Calculated properties

r2SCAN+U predicts that the (111) surface of Ba<sub>4</sub>FeTaO<sub>8</sub> (space group Cmmm) (O-terminated, with 2 Ba beneath) has an E<sub>surf</sub> of 0.90 J m-2. DFT-r2SCAN gives the (001) surface of Co<sub>2</sub>Pt (space group C2/m) (terminated by half a plane of Co, with Pt beneath) an E<sub>surf</sub> of 2.18 J m-2.